monoclinic HfO2 [P21/c], interstitial O, charge -1, spin 1/2, about C1 symmetry, nucleus: Hf with 8 O at 2.05 to 2.37 Å, 2.35 Å from the atom with the most spin
functional: DD-PBE0 on HSE06 geometries
remark: this charge is never the stable one; the isotropic part lacks core polarization
isotropic ¹⁷⁷Hf hyperfine coupling a: -8.11 MHz
axial ¹⁷⁷Hf hyperfine coupling b (A∥ = a + 2b): 0.24 MHz